Simulation summary

formula; space group; theory; result
orthorhombic Fe1 Li2 O3; Cmc2₁, no. 36; DFT (PBEsol); "a 8.995 angstrom; lattice parameter b 5.599 angstrom; lattice constant c 5.027 angstrom; ρ 3.088 g/cc; mean NN distance 1.810 angstrom; d_min(Li–first shell) 1.943 angstrom"
CaSnZr2O6; Pmm2; HSE06@PBE; computed electronic band gap 4.0 eV